Calculated properties

Calculations on Li6CrO5Br [I-4m2] with r²SCAN+U shifted to the HSE06 gap yield a no(589 nm) of 1.86 and a refractive index nc at 589 nm of 1.85.
Calculations on C8H12Cl4N4S2Zn [P-1] with r²SCAN+rVV10 shifted to the HSE06 gap yield a 589 nm refractive index along an indicatrix axis inclined at 7° to b of 1.71, a n at 589 nm along the indicatrix axis 43° from the crystallographic c axis of 1.85 and a 589 nm refractive index along an indicatrix axis inclined at 40° to a of 1.91.
With r²SCAN+rVV10 shifted to the HSE06 gap, we obtain for Rb2Na2ZrTe4 [C222] a na(589 nm) of 2.38, a b-axis refractive index at 589 nm of 2.49 and a refractive index nc at 589 nm of 2.32.
Calculations on Ag2PbPuCl8 [P-1] with r²SCAN+rVV10 shifted to the HSE06 gap yield a 589 nm refractive index along an indicatrix axis inclined at 40° to b of 2.00, a 589 nm refractive index along an indicatrix axis inclined at 43° to a of 1.59 and a n at 589 nm along the indicatrix axis 48° from the crystallographic c axis of 1.71.